Simulation summary

## clean Co(0001), reaction CoCp(CO)2 → Co(C5H5)(CO)* + CO* (CoCp(CO)2 = dicarbonyl(cyclopentadienyl)cobalt) at a full inhibitor layer of (dimethylamino)trimethylsilane (bound by SiMe3(NMe2) → SiC5H14N* + ½ H2; 2.0 per nm²), less one molecule per cell,, 1.47 nm² slab cell, gas phase at 10 Pa
transition-state theory on rev-vdW-DF2//r²SCAN+rVV10 results
remark: not checked against measurements; the product can fall back, so it assumes a further step that takes 1 s; with estimated vibrations
log₁₀ of the net reaction rate per surface site (s⁻¹) at 150 °C, side reactions ignored: 2.7
log₁₀ of the net reaction rate per surface site (s⁻¹) at 250 °C, side reactions ignored: 2.3
log₁₀ of the net reaction rate per surface site (s⁻¹) at 350 °C, side reactions ignored: 2.0

## amorphous MoO3 with 4.1 OH per nm² (a model of molybdenum's native oxide), carrying the product of O-H* + Ru(tmm)(CO)3 → O-Ru(CO)3(tmm·H)*, reaction Ru(CO)3(tmm·H)* + H2 → RuH(CO)3* + tmm·H2, 1.46 nm² cell, gas at 10 Pa
transition-state theory on optB88-vdW//r²SCAN+rVV10 results
remark: not checked against measurements; one patch of a glass that a learned potential made
log₁₀ of the net reaction rate per surface site (s⁻¹) at 150 °C, side reactions ignored: -11.6
log₁₀ of the net reaction rate per surface site (s⁻¹) at 250 °C, side reactions ignored: -8.8
log₁₀ of the net reaction rate per surface site (s⁻¹) at 350 °C, side reactions ignored: -7.0
log₁₀ of the net reaction rate per surface site (s⁻¹) at 450 °C, side reactions ignored: -5.6

## w-CoO(0001) with a bridging OH density of 5.7 × 10¹⁴ cm⁻² (Co native oxide model), reaction Ru(tmm)(CO)3 → C7H5O3Ru* + H* (by C-H scission, and then H2O leaves to the gas; Ru(tmm)(CO)3 = tricarbonyl(trimethylenemethane)ruthenium) at a full inhibitor layer of aniline (bound by aniline + OH* → C6H6N* + H2O; 3.6 per nm²), 1.40 nm² slab cell, gas phase at 10 Pa
transition-state theory on optB88-vdW//r²SCAN+rVV10 results
remark: not checked against measurements; an upper limit; assumes that the by-product leaves freely; from a constrained structure, not a true saddle; other bonds change too; the final products' energy is unknown; the product isn't quite the equation's; this method nearly closes the oxide's gap; with estimated vibrations
log₁₀ of the net reaction rate per surface site (s⁻¹) at 150 °C, side reactions ignored: -12.9
log₁₀ of the net reaction rate per surface site (s⁻¹) at 250 °C, side reactions ignored: -10.6
log₁₀ of the net reaction rate per surface site (s⁻¹) at 350 °C, side reactions ignored: -9.0

## bare TiN(100) surface, reaction [C6H6N]* + TiI4 → I* + [C6H6N]TiI3* at a full inhibitor layer of aniline (bound by aniline → C6H6N* + ½ H2; 4.5 per nm²), less one molecule per cell,, 1.78 nm² slab cell, gas phase at 10 Pa
transition-state theory on optB88-vdW//r²SCAN+rVV10 results
remark: not checked against measurements; a product has no bond to the surface, and might desorb; other bonds change too; the product can fall back, so it assumes a further step that takes 1 s; with estimated vibrations
log₁₀ of the net reaction rate per surface site (s⁻¹) at 250 °C, side reactions ignored: -6.3
log₁₀ of the net reaction rate per surface site (s⁻¹) at 400 °C, side reactions ignored: -8.0
log₁₀ of the net reaction rate per surface site (s⁻¹) at 550 °C, side reactions ignored: -9.0

## Si0.5Ge0.5(100)-2×1 surface with one hydrogen atom bonded to each end of every dimer, reaction Si-H* + MoF6 → Si-F* + MoHF5, 1.22 nm² slab cell, gas phase at 10 Pa
transition-state theory on optB88-vdW//r²SCAN+rVV10 results
remark: r2SCAN+rVV10 missed its lab check on sticking probabilities; an electron probably moves on adsorption; one random arrangement of the alloy; the path was followed in a higher electronic state
log₁₀ of the net reaction rate per surface site (s⁻¹) at 150 °C, side reactions ignored: -3.2
log₁₀ of the net reaction rate per surface site (s⁻¹) at 250 °C, side reactions ignored: -2.5
log₁₀ of the net reaction rate per surface site (s⁻¹) at 350 °C, side reactions ignored: -2.1
log₁₀ of the net reaction rate per surface site (s⁻¹) at 450 °C, side reactions ignored: -1.7

## bare NiAl(110) surface, reaction HfCp(NMe2)3 → Hf(NMe2)3* + C5H5* (HfCp(NMe2)3 = (cyclopentadienyl)tris(dimethylamido)hafnium), 0.92 nm² slab cell, gas phase at 10 Pa
transition-state theory on optB88-vdW//r²SCAN+rVV10 results
remark: r2SCAN+rVV10 missed its lab check on sticking probabilities; a lower path may exist; crowded by its periodic images; with estimated vibrations
log₁₀ of the net reaction rate per surface site (s⁻¹) at 150 °C, side reactions ignored: -13.8
log₁₀ of the net reaction rate per surface site (s⁻¹) at 250 °C, side reactions ignored: -12.3
log₁₀ of the net reaction rate per surface site (s⁻¹) at 350 °C, side reactions ignored: -11.5
log₁₀ of the net reaction rate per surface site (s⁻¹) at 450 °C, side reactions ignored: -12.2

## bare Cu(111), reaction HfCp(NMe2)3 → C11H22HfN3* + H* (by C-H scission; HfCp(NMe2)3 = (cyclopentadienyl)tris(dimethylamido)hafnium) at a full inhibitor layer of (dimethylamino)dimethyl(octyl)silane (bound by SiMe2(nOct)(NMe2) → SiC12H28N* + ½ H2; 1.3 per nm²), less one molecule per cell,, 1.48 nm² cell, gas at 10 Pa
transition-state theory on rev-vdW-DF2//r²SCAN+rVV10 results
remark: not checked against measurements; assumes that the H is carried off; with estimated vibrations
log₁₀ of the net reaction rate per surface site (s⁻¹) at 150 °C, side reactions ignored: 4.0
log₁₀ of the net reaction rate per surface site (s⁻¹) at 250 °C, side reactions ignored: 3.1
log₁₀ of the net reaction rate per surface site (s⁻¹) at 350 °C, side reactions ignored: 2.2

## NH2/H-terminated Si(100)-(2×1) (one of each per dimer, all NH2 on the same side of the dimer row), reaction N-H* + RuO4 → N-RuO3(OH)*, 1.18 nm² slab cell, gas phase at 10 Pa
transition-state theory on rev-vdW-DF2//r²SCAN+rVV10 results
remark: this method missed its lab check on sticking probabilities; a lower, reacted state exists; an electron probably moves on adsorption; the product can fall back, so it assumes a further step that takes 1 s; with estimated vibrations
log₁₀ of the net reaction rate per surface site (s⁻¹) at 150 °C, side reactions ignored: -18.4
log₁₀ of the net reaction rate per surface site (s⁻¹) at 250 °C, side reactions ignored: -17.5
log₁₀ of the net reaction rate per surface site (s⁻¹) at 350 °C, side reactions ignored: -16.8
log₁₀ of the net reaction rate per surface site (s⁻¹) at 450 °C, side reactions ignored: -16.3

## a-HfO2 (F coverage: 6.7 nm⁻²), reaction Ru(EtCp)2 → Ru(EtCp)* + EtCp* (Ru(EtCp)2 = bis(ethylcyclopentadienyl)ruthenium) at a full inhibitor layer of aniline (bound by aniline → aniline*; 3.3 per nm²), 1.19 nm² slab cell, gas phase at 10 Pa
transition-state theory on rev-vdW-DF2//r²SCAN+rVV10 results
remark: not checked against measurements; from a constrained structure, not a true saddle; one patch of a glass that a learned potential made; the final products' energy is unknown; the slab has a lower form; with estimated vibrations
log₁₀ of the net reaction rate per surface site (s⁻¹) at 150 °C, side reactions ignored: -47.9
log₁₀ of the net reaction rate per surface site (s⁻¹) at 250 °C, side reactions ignored: -39.0
log₁₀ of the net reaction rate per surface site (s⁻¹) at 350 °C, side reactions ignored: -32.9

## clean W(110), reaction [C4H9S]* + MoO2Br2 → Br* + [C4H9S]MoO2Br* at a full inhibitor layer of butanethiol (bound by BuSH → C4H9S* + ½ H2; 6.1 per nm²), less one molecule per cell,, 1.48 nm² slab cell, gas phase at 10 Pa
transition-state theory on optB88-vdW//r²SCAN+rVV10 results
remark: not checked against measurements; from a constrained structure, not a true saddle; the adsorbed precursor is ionized, so this holds only at about one per cell; the reference layer relaxed to a lower form; the top may be a constrained point on the way into the layer; with estimated vibrations
log₁₀ of the net reaction rate per surface site (s⁻¹) at 250 °C, side reactions ignored: 1.3
log₁₀ of the net reaction rate per surface site (s⁻¹) at 400 °C, side reactions ignored: 0.8
log₁₀ of the net reaction rate per surface site (s⁻¹) at 550 °C, side reactions ignored: 0.5

## clean Ru(0001), reaction Ru(tmm)(CO)3 → Ru(tmm)(CO)2* + CO* (Ru(tmm)(CO)3 = tricarbonyl(trimethylenemethane)ruthenium) at a full inhibitor layer of dichlorodimethylsilane (bound by SiMe2Cl2 → SiC2H5Cl2* + ½ H2; 2.5 per nm²), 1.57 nm² slab cell, gas phase at 10 Pa
transition-state theory on r²SCAN+rVV10 results
remark: not checked against measurements; from a constrained structure, not a true saddle; the inhibitors move aside, over an unknown barrier; the top may be a constrained point on the way into the layer; the top may be too high; with estimated vibrations
log₁₀ of the net reaction rate per surface site (s⁻¹) at 150 °C, side reactions ignored: 4.2

## clean Mo(110), reaction MoF6 → MoF4* + F* + F* at a full inhibitor layer of acetic acid (bound by AcOH → C2H3O* + O* + ½ H2; 3.9 per nm²), less one molecule per cell,, 1.54 nm² slab cell, gas phase at 10 Pa
transition-state theory on optB88-vdW//r²SCAN+rVV10 results
remark: not checked against measurements; from a constrained structure, not a true saddle; other bonds change too; with estimated vibrations
log₁₀ of the net reaction rate per surface site (s⁻¹) at 250 °C, side reactions ignored: 4.2
log₁₀ of the net reaction rate per surface site (s⁻¹) at 400 °C, side reactions ignored: 1.4
log₁₀ of the net reaction rate per surface site (s⁻¹) at 550 °C, side reactions ignored: -1.1

## bare (001) face of TiSi2 in the C54 structure (Strukturbericht notation), reaction Hf(NMe2)4 → C8H23HfN4* + H* (by C-H scission; Hf(NMe2)4 = tetrakis(dimethylamido)hafnium) at a full inhibitor layer of 3-hexyne (bound by hexyne → C6H9* + H*; 2.6 per nm²), 1.57 nm² slab cell, gas phase at 10 Pa
transition-state theory on r²SCAN+rVV10 results
remark: not checked against measurements; a product has no bond to the surface, and might desorb; assumes that the H is carried off; the slab has a lower form; with estimated vibrations
log₁₀ of the net reaction rate per surface site (s⁻¹) at 150 °C, side reactions ignored: -19.4
log₁₀ of the net reaction rate per surface site (s⁻¹) at 250 °C, side reactions ignored: -17.1
log₁₀ of the net reaction rate per surface site (s⁻¹) at 350 °C, side reactions ignored: -15.5

## bare (100)-oriented Ge surface reconstructed into a p(2×2) pattern of tilted dimers, reaction Si3H8 → Si2H5* + SiH3*, 1.28 nm² slab cell, gas phase at 10 Pa
transition-state theory on optB88-vdW//r²SCAN+rVV10 results
remark: r2SCAN+rVV10 missed its lab check on sticking probabilities; a lower path may exist; with estimated vibrations
log₁₀ of the net reaction rate per surface site (s⁻¹) at 150 °C, side reactions ignored: -4.2
log₁₀ of the net reaction rate per surface site (s⁻¹) at 250 °C, side reactions ignored: -3.6
log₁₀ of the net reaction rate per surface site (s⁻¹) at 350 °C, side reactions ignored: -3.1
log₁₀ of the net reaction rate per surface site (s⁻¹) at 450 °C, side reactions ignored: -2.8

## bare tetragonal W2N(001), of the β-Mo2N type, reaction MoCl5 → MoCl4* + Cl*, 1.46 nm² cell, gas at 10 Pa
transition-state theory on r²SCAN+rVV10 results
remark: this method missed its lab check on sticking probabilities; its electronic state is in doubt; no saddle was found; the product can fall back, so it assumes a further step that takes 1 s; the slab has a lower form
log₁₀ of the net reaction rate per surface site (s⁻¹) at 150 °C, side reactions ignored: -1.6
log₁₀ of the net reaction rate per surface site (s⁻¹) at 250 °C, side reactions ignored: -1.2
log₁₀ of the net reaction rate per surface site (s⁻¹) at 350 °C, side reactions ignored: -0.9
log₁₀ of the net reaction rate per surface site (s⁻¹) at 450 °C, side reactions ignored: -0.6

## hydroxylated rutile SnO2(110), with 4.7 terminal OH and 4.7 bridging OH per nm², reaction O-H* + HfCl4 → O-HfCl3* + HCl, 1.29 nm² cell, gas at 10 Pa
transition-state theory on rev-vdW-DF2//r²SCAN+rVV10 results
remark: this method missed its lab check on sticking probabilities; sensitive to the slab's thickness
log₁₀ of the net reaction rate per surface site (s⁻¹) at 150 °C, side reactions ignored: 3.8
log₁₀ of the net reaction rate per surface site (s⁻¹) at 250 °C, side reactions ignored: 4.1
log₁₀ of the net reaction rate per surface site (s⁻¹) at 350 °C, side reactions ignored: 4.0
log₁₀ of the net reaction rate per surface site (s⁻¹) at 450 °C, side reactions ignored: 3.7